Calculated properties

We ran HISS on the (11-20) surface of MoNiCu (P-6m2) (10.2 Å film) and found that its work function is 4.64 eV.